Computed values

Q: What does PBE0 give for RbAuS2 (Pmmm) (on the lattice of KAuS2)?
A: The calculated E$_{g}$ (direct) is 2.651 eV.

Q: What does LDA give for Na$_{2}$RbP (R$\bar{3}$m, no. 166) (remark: doubtful: the gap is so narrow that the bands may be inverted)?
A: The conduction-band effective mass is 0.07 m0.

Q: What does r2SCAN give for Hg$_{3}$Se$_{2}$Te (Pmm2, no. 25) (remark: without LO-TO splitting)?
A: The ω$_{max}$(Γ) is 166 cm^-1.

Q: What does r2SCAN give for CsRbCd2P2 (P4mm) (+1.6% biaxial strain in the (001) plane, other dimensions held)?
A: The calculated bandgap is 0.7 eV.

Q: What does N12 give for CdHgSeTe (Pm) (-1.6% uniaxial strain along [001])?
A: The V/N is 32 Å^3/atom.

Q: What does r2SCAN give for TaLaBa$_{2}$O$_{6}$ (P2$_{1}$/c, no. 14)?
A: The softest optical mode frequency at q = 0 (negative if unstable) is 29.74 cm^-1, the average high-frequency dielectric constant is 4.311 and the zero-frequency electronic refractive index (directional average) is 2.076.

Q: What does optB86b-vdW give for InTi$_{3}$ (P4/mmm, no. 123)?
A: The enthalpy of formation is -0.1 eV per atom.

Task: estimate the PBEsol result for Cs3NaMoWO8 (P3m1) (-1% biaxial strain in the (0001) plane).
Answer: V/N 20 Å^3/atom

Task: estimate the PBEsol result for Bi$_{2}$Al$_{2}$Sr (P6$_{3}$/mmc, no. 194).
Answer: enthalpy of formation -0.3 eV per atom

Q: What does rVV10 give for tungsten trisulfide (WS$_{3}$) (P4/ncc, no. 130)?
A: The V/N is 25 Å^3/atom.

Q: What does LDA give for indium antimonide (InSb) (Cmcm, no. 63) (+3.6% biaxial strain in the (010) plane, other dimensions held)?
A: The density of electronic states g(E) within roughly 0.4 eV on either side of the Fermi level is 0.464 states/eV per atom.

Q: What does r2SCAN give for Al$_{2}$RhRu$_{2}$Ti (Cmmm, no. 65)?
A: The electrical resistivity at 300 K is 7 μΩ·cm.

Task: estimate the r2SCAN+SOC result for La2Ag3Cu (Cm).
Answer: V/N 23 Å^3/atom

Q: What does MS1 give for ordered HgSe$_{0.4}$Te$_{0.6}$ (R3m, no. 160)?
A: The enthalpy of formation is -0.2 eV per atom.

Task: estimate the r2SCAN result for Y2PdZnO6 (R-3).
Answer: V/N 12 Å^3/atom

Q: What does PBEsol give for Y$_{2}$La$_{3}$Al (P4/mmm, no. 123)?
A: The density of electronic states g(E) within roughly 0.2 eV on either side of the Fermi level is 1.316 states/eV per atom, the orientationally averaged unscreened plasma frequency is 3.153 eV, the intraband plasma frequency ω$_{p}$ (E ∥ ab) is 3.433 eV, the c-axis Drude plasma frequency is 2.500 eV, the orientationally averaged ρλ figure of merit is 16.26 10⁻¹⁶ Ω m² and the product of resistivity and electron mean free path in the ab plane is 14.05 10⁻¹⁶ Ω m².

Task: estimate the PBEsol result for Pt$_{2}$NaSe$_{3}$ (R$\bar{3}$m, no. 166).
Answer: softest optical mode frequency at q = 0 (negative if unstable) 60.78 cm^-1

Task: estimate the r2SCAN+SOC result for AlCuPt (Ama2, no. 40).
Answer: enthalpy of formation -0.6 eV per atom

Task: estimate the PET-OMat-S (machine-learned potential) result for Ag$_{5}$Sc (P4/mmm, no. 123).
Answer: softest optical mode frequency at q = 0 (negative if unstable) 74.06 cm^-1

Q: What does PBEsol give for ordered AgInS$_{1.5}$Se$_{0.5}$ (C2, no. 5)?
A: The Debye temperature derived from elastic moduli is 200.3 K.

Task: estimate the r2SCAN result for ZnZrMg (P4/nmm, no. 129).
Answer: lattice parameter a 3.121 Å, length of lattice vector c 12.01 Å, density 5.133 g/cm^3, mean nearest-neighbour distance 2.855 Å, shortest Zr–X distance (X in the first shell) 2.948 Å and maximum first-shell bond length around zirconium 3.222 Å

Task: estimate the r2SCAN result for Tl4AsBi3 (P-43m).
Answer: V/N 38 Å^3/atom

Q: What does HSE06 give for CaGaAlS4 (P4/nbm)?
A: The conduction-band effective mass is 0.37 m0.

Task: estimate the HSE06 result for GaKTe$_{2}$ (I4/mcm, no. 140).
Answer: V/N 33 Å^3/atom

Q: What does GAM give for Pb3CdTe2S2 (Pmmm)?
A: The maximum phonon frequency at Γ (simulation cell) is 140.1 cm^-1.

Q: What does sX-LDA give for ordered CdI$_{1.5}$Cl$_{1.5}$ (C2, no. 5)?
A: The calculated E$_{g}$ (direct) is 3.132 eV.

Q: What does LDA give for InMg$_{2}$Sr (F$\bar{4}$3m, no. 216)?
A: The Voigt–Reuss–Hill shear modulus is 22.14 GPa, the Hill Young's modulus E$_{H}$ is 55.61 GPa, the elastic constant C$_{11}$ is 55.65 GPa, the elastic constant C$_{12}$ is 29.17 GPa, the elastic constant C$_{44}$ is 31.24 GPa and the VRH Poisson's ratio is 0.256.

Task: estimate the BEEF-vdW result for LaNaOTe (P4/nmm).
Answer: conduction-band effective mass 1.32 m0

Task: estimate the LDA result for ordered Sn$_{0.2}$Si$_{0.8}$ (I$\bar{4}$m2, no. 119) (remark: without LO-TO splitting).
Answer: ω$_{max}$(Γ) 481 cm^-1

Task: estimate the r2SCAN result for Nb$_{2}$Zr$_{2}$CO$_{3}$ (Cmmm, no. 65).
Answer: density of electronic states g(E) within roughly 0.2 eV on either side of the Fermi level 0.363 states/eV per atom

Task: estimate the r2SCAN result for BaSiTeO$_{6}$ (P$\bar{6}$c2, no. 188).
Answer: softest optical mode frequency at q = 0 (negative if unstable) 60.03 cm^-1, average high-frequency dielectric constant 3.187, zero-frequency electronic refractive index (directional average) 1.785 and extraordinary minus ordinary refractive index -0.092

Q: What does PET-OMAD-S (machine-learned potential) give for Sb$_{4}$AlNAs$_{4}$ (I$\bar{4}$, no. 82) (+1% uniaxial strain along [110], other dimensions held) (remark: without LO-TO splitting)?
A: The ω$_{max}$(Γ) is 375 cm^-1.